DFT results

[r²SCAN on r²SCAN+rVV10 geometries] bare Si0.5Ge0.5(100), with buckled dimers (p(2×2)) (remark: one random arrangement of the alloy): electronic dielectric constant (in the middle of a thin slab, along its normal) = 13.9